Simulation summary

We ran r²SCAN on r²SCAN+rVV10 geometries on one H2 molecule in non-crystalline HfO<sub>2</sub> (at one cell's lowest site, centred 2.18 Å from the nearest atom of the undisturbed glass, closest contact H to O 1.97 Å) (remark: not checked against measurements; a learned potential made the glass; for the intact gas, which may also react with the glass) and found that its solution energy E<sub>sol</sub> (gas-phase reference, negative = bound) is 0.24 eV.
When Mo on the Al site in L12 Al<sub>3</sub>Sc is calculated with RPBE (remark: not checked against measurements), the trace of the relaxation volume tensor is 2.4 Å^3, the minimum dE_f/dε over defect orientations for biaxial tensile strain in the (001) plane is -39 meV/%, the max. slope of formation energy vs. (001) in-plane biaxial tensile strain across orientational variants of the defect is 18 meV/%, the strain derivative of the defect formation energy for uniaxial stress along [100] (tensile strain positive), minimum over defect orientations is -40 meV/% and the maximum ∂E<sub>form</sub>/∂ε over orientations, uniaxial tension along [100] with lateral relaxation is 8 meV/%.
When an F atom (in ClF2; bonded to Cl, and to In of the surface) of reacted ClF3 (split into ClF2 (on In and O) and F (on Zn)) on clean surface of InGaZnO<sub>4</sub> in the amorphous phase (coverage 0.86 per nm²) is calculated with HSE06 ΔSCF on r²SCAN+rVV10 geometries (remark: its lab check passed, but had no case like this; one small patch, and a learned potential made the glass; other products may be lower; less sure, as electrons probably drifted into a level that the hole pulls down), the F 1s binding energy (referenced to the vacuum level of the adsorbate-free surface, calibrated to one measured line) is 690.91 eV.
When S migration by the interstitial mechanism in wurtzite GaN (P63mc) (path: the lowest for long-range travel within one plane, charge 0) is calculated with DFT-r2SCAN (remark: not checked against measurements), the E<sub>mig</sub> is 1.21 eV.
We ran r²SCAN with semicore states on an In atom (bonded to 6 O at 2.08 to 2.46 Å) in amorphous indium gallium oxide with an atomic In:Ga ratio of 3:1 (defect-free, quenched sample 2) (remark: such values missed their lab check, which had only other elements; a learned potential made the glass) and found that its ¹¹⁵In quadrupolar coupling constant C_Q is -267 MHz.
When ZB AlN containing 8.33% zinc and 4.17% vanadium (cation basis) (stress-free, one quasi-random Al42Zn4V2N48 cell) is calculated with DFT (LDA) (remark: not checked against measurements), the cell length a is 4.362 Å.
When the aqueous-phase reaction of CH<sub>3</sub>COOH with Si(OH)<sub>3</sub>(OSiH<sub>3</sub>) to form Si(OH)<sub>3</sub>(OC(O)(CH<sub>3</sub>)) and SiH<sub>3</sub>(OH) (undissociated molecules at 1 mol/L in pure water, no explicit solvent) is calculated with r²SCAN-D4/SMD//B3LYP-D4 (remark: checked against only a few measurements), the ΔG<sub>rxn</sub> at 25 °C is 28.5 kJ mol⁻¹.
When carbon displaced off-center from the silicon lattice site in Pt<sub>2</sub>Si (I4/mmm) is calculated with RPBE + defect scattering theory (remark: not checked against measurements; may not be converged with the cell's size; spin-orbit coupling would change it), the orientationally averaged specific residual resistivity (dilute limit) is 6.22 μΩ cm per at.%.
We ran r²SCAN+rVV10 on the reaction Mo(NtBu)2(NMe2)2 → Mo(NtBu)2(NMe2)* + NMe2* (Mo(NtBu)2(NMe2)2 = bis(tert-butylimido)bis(dimethylamido)molybdenum) at a full inhibitor layer of acetylacetone (enol) (bound by Hacac → C5H7O2* + ½ H2; 3.3 per nm²), less one molecule per cell, on bare Mo(110) surface (1.54 nm² cell) and found that its atoms-in-molecules (AIM) charge of the reacting N atom at the transition state is -1.20 e.
When the etch step (*Si)(*SiH)2SiCl + HCl(g) → (*SiH)2SiCl2 + *SiH (HCl breaking the Si-Si back bond) on Si(110), with one H on each top Si atom (1.25 nm² cell) is calculated with r²SCAN+rVV10, the Si-Cl distance at the transition state (a bond that the reaction forms) is 2.40 Å, the Si-H distance at the transition state (a bond that the reaction forms) is 2.19 Å, the scissile Cl–H bond length in the transition structure is 1.35 Å, the scissile Si–Si bond length in the transition-state geometry is 2.96 Å and the lower limit of the transition-state imaginary vibrational frequency is 469 1/cm.
We ran optB88-vdW//rev-vdW-DF2 on cyclo[C(CH(CH3)2)CHCC(CH3)(O)CHCH] adsorbed on Ru(10-15) (remark: the same calculation in rev-vdW-DF2 missed its lab check) and found that its formation energy referenced to gas-phase CH<sub>4</sub>, H<sub>2</sub>O and H<sub>2</sub> is 6.91 eV.
We ran a collision-limit estimate on r²SCAN-D4//PBE0-D3(BJ) with Lindemann falloff on the gas-phase reaction IrCp(CO)2 → Ir(CO)2 + Cp (remark: not checked against measurements; spin-orbit coupling is treated only roughly) and found that its log10 of the upper-bound rate coefficient in s⁻¹ (300 °C, 100 Pa N<sub>2</sub> buffer gas) is -15.9.